Calculated properties

Crystal; Space group; Theory; Remark; Heat of formation [eV per atom]
TaIr7; Fm-3m; OFR2; -; -0.3
Zr2V2B3; C2/m; RPA@r2SCAN; -; -0.3
V4WCr3N4; Amm2; r²SCAN; -; -0.8
ScMnO3; P2_1/c; PBEsol; not the ground state; -2.6
TaRu4NiAl2; R-3m; r²SCAN; -; -0.5
Mo2S2SeTe; P2_1/m; PET-OMat-S (machine-learned potential); doubtful: it relaxed to a cell whose proportions differ from the given one's by over 8%; -0.6
Zr3Ru3GeSi2; P-62m; r2SCAN+SOC; doubtful: it includes the strain energy of another functional's geometry; -0.9
MgZn2HgSTe3; Pm; r2SCAN+rVV10; doubtful: it includes the strain energy of another functional's geometry; -0.6
Sr2IrGa2; C2/m; GAM; -; -0.2
Mo3Se5Te; Cm; PET-OMAD-S (machine-learned potential); doubtful: it includes the strain energy of another functional's geometry; -0.6
TiSe2; P6_3/mmc; HSE06+D3(BJ); doubtful: it includes the strain energy of another functional's geometry; -1.1
TiZnGa2; P4/mmm; r²SCAN; -; -0.4
V2WRu3Si3; Amm2; PBEsol; -; -0.4
CrGeAl2; I4/mmm; BEEF-vdW; -; 0.0
HfTaSi4C6; Cm; MACE-MPA-0 (machine-learned potential); -; 0.0
CaPdMg6; P4/mmm; PBEsol; -; -0.1